RuSi (Pm-3m, #221), [111] compression with full transverse and shear relaxation; DFT-r2SCAN (remark: past the first instability in r2SCAN); stiffness of the softest long-wavelength acoustic wave (at 12% compressive strain) 85.2 GPa; stiffness of the softest long-wavelength acoustic wave (at 20% compressive strain) -26.4 GPa; stiffness of the softest long-wavelength acoustic wave (at 30% compressive strain) -365.9 GPa
Ti2AlC (P63/mmc), MAX-phase structure, in shear on (0001) along [1-100], other stresses relaxed; DFT-r2SCAN; stiffness of the softest long-wavelength acoustic wave (at 10.5% shear strain) 29.5 GPa
Ta (Im-3m), in shear on (123) along [-1-11], other stresses relaxed; DFT-r2SCAN (remark: past the first instability in r2SCAN); stiffness of the softest long-wavelength acoustic wave (at 17.5% shear strain) 10.4 GPa
BeSe (F-43m, #216), tensile axis ∥ [100], all other σij = 0; DFT-r2SCAN; stiffness of the softest long-wavelength acoustic wave (at 27.5% tensile strain) 7.1 GPa